Computed values

DFT-HSE06 gives PbSn3TeSe3 (Amm2) (remark: doubtful: it includes the strain energy of another functional's geometry) a mixing energy relative to PbSn$_3$Te$_4$ and PbSn$_3$Se$_4$ in the Cmmm structure of 9.754 meV atom⁻¹.